We ran PET-OMat-S (machine-learned potential) on the (100) facet of monoclinic Rh2AsBi (P2_1/c) (7.6 Å film) and found that its surface energy σ is 0.55 J/m^2.
We ran LDA on the (11-20) facet of rhombohedral Ni2CoSr (R-3m) (8.0 Å film) and found that its surface energy σ is 1.94 J/m^2.